{"formula": "amorphous indium zinc oxide with an atomic In:Zn ratio of 5:1", "case": "O atom (bonded to 4 In; 2.97 Å from the defect) at interstitial H (charge -1; as a hydroxyl; nearest metals Zn at 2.3 Å, Zn at 2.6 Å, In at 2.7 Å, In at 2.7 Å and In at 3.0 Å)", "xc": "DFT (r2SCAN)", "remark": "not checked against measurements; a learned potential made the glass; it may ionize in a larger cell; metals trap two of the electrons, and in HSE06 such forms are almost never as stable as charge +1; includes a lasting rearrangement of the glass; without the cell's charged background, about 0.2 eV higher per unit of positive charge; with the core hole its sign may differ", "initial-state O 1s binding-energy shift (relative to its element's mean in the defect-free film) [eV]": 0.61, "initial-state O 1s binding-energy shift (relative to the same atom without the defect) [eV]": -0.05}
{"formula": "WNi4", "sg": "I4/m", "case": "grain-boundary-free, perfectly rough surfaces (p = 0), orientationally averaged", "xc": "PBEsol + a Boltzmann size-effect model", "remark": "not checked against measurements; its bulk resistivity comes from a calculation that missed its lab check", "thin-film resistivity at 295 K (5 nm thick) [μΩ cm]": 40.6, "thin-film resistivity at 295 K (10 nm thick) [μΩ cm]": 33.9, "thin-film resistivity at 295 K (20 nm thick) [μΩ cm]": 30.6, "thin-film resistivity at 295 K (50 nm thick) [μΩ cm]": 28.7}